Simulation summary

PBE0@PBE gives rutile SnO2 in P42/mnm a computed smallest valence-to-conduction band gap at the same k-point of 3.442 eV. Experiment gives it a band gap of 3.6 eV (rutile, direct, low temperature).

PBE predicts that In2GaAl3P3N3 in Cm has a computed band gap Eg of 0.83 eV.

r²SCAN+D3(BJ) gives an atomically thin sheet of BiSbSe2Te in R3m (3 monolayers) (remark: doubtful) an ionization energy of 5.43 eV.

PBE predicts that Ru2Co3AgAl6 in P-3m1 has a near-Fermi-level density of states (DOS, window half-width ≈ 0.4 eV) of 0.461 states/eV per atom, a spin polarization ratio near the Fermi energy of -3.73 % and a largest local magnetic moment (spin contribution) of 0.575 μB.

PBE predicts that SiAs2O7 in P21/c has a computed band gap Eg of 2.45 eV.

r²SCAN+D3(BJ) gives Nb2WMoS8 in Pmm2 a near-Fermi-level density of states (DOS, window half-width ≈ 0.4 eV) of 0.398 states/eV per atom.

rSCAN predicts that a sheet of Hf2SnS6 in C2/m (2 layers) has an orientationally averaged effective hole mass (harmonic average) of 0.433 m0.

PBE gives WMoGe2Si2(1 1 0) in P4mm (d_slab = 7.0 Å) a surface energy σ of 1.90 J/m².

PBE predicts that the (100) surface of CsScF4 in I-4m2 (4.1 Å film) has an E_vac − E_CBM of 1.70 eV.

r2SCAN gives the (11-20) surface of MgZnO2 in P-6m2 (5.2 Å film) a surface energy σ of 1.28 J/m².

PET-OMat-S (machine-learned potential) gives a neutral H interstitial in Yb in Fm-3m (27-atom cell, from the pure elements) an E_form of -0.88 eV.

PBEsol predicts that a neutral vacant barium site (Va_Ba) (9-fold site) in Ruddlesden–Popper Ba3Zr2O7 (24-atom supercell, elemental reference states) has an E_form of 8.63 eV.

RPBE gives substitutional tin on the arsenic site (Sn_As) in NaCl-type lanthanum monoarsenide (Sn doping level: 12.5%) (remark: doubtful) a near-Fermi-level density of states (DOS, window half-width ≈ 0.4 eV) of 0.339 states/eV per atom.

HSE06 gives Sc2InGaO6(10-10) in P-3m1 (d_slab = 5.8 Å) an ionization energy of 6.87 eV.

r²SCAN+D3(BJ)-ATM predicts that an atomically thin sheet of MoReS4 in Pm (1L) has a formation energy per atom of -0.69 eV/atom.

MACE-MPA-0 (machine-learned potential) predicts that neutral lead on the tellurium site (Pb_Te) in PbCdTe2 in R-3m (28-atom supercell, elemental reference states) has an E_form of 1.26 eV.

LDA predicts that sodium tetrathiotantalate in P-43m has a computed largest gap near EF of 3.125 eV and a computed E_LUMO − E_HOMO of 3.125 eV.

r²SCAN+D3(BJ)-ATM gives K5Ba2Sb3(1 0 0) in I4/mmm (d_slab = 11.6 Å) an E_vac − E_CBM of 1.96 eV.

PBEsol predicts that substitutional nitrogen on the carbon site (N_C) (site 1 of 2) in Hf2TiC3 in Immm (N doping level: 16.7%) has a near-Fermi-level density of states (DOS, window half-width ≈ 0.4 eV) of 0.179 states/eV per atom.

PBE gives magnesium silicon diphosphide(0 1 0) in Pna21 (d_slab = 4.0 Å) an E_vac − E_CBM of 4.23 eV.

PBE gives C substituting for Ge in SiGe in R-3m (under -1% of biaxial strain in the (0001) plane ({111} on the underlying cubic axes), 1 in 14) (remark: doubtful: it includes the strain energy of another functional's geometry) a substitution energy of 1.22 eV.

PBEsol gives CrTiHfN3 in Imm2 a near-Fermi-level density of states (DOS, window half-width ≈ 0.4 eV) of 0.384 states/eV per atom, a spin polarization ratio near the Fermi energy of -11.86 % and a largest local magnetic moment (spin contribution) of 2.371 μB.

HSE06@PBE predicts that Si2N2O in Cmc21 has a computed band gap Eg of 6.58 eV.

HSE06 predicts that gallium monoarsenide(1 1 0) (d_slab = 6.0 Å) has an ionization energy of 5.39 eV. Experimentally, it has an ionisation energy of 5.47 eV (single crystal, (110) face, cleaved surface, photoelectric yield spectra).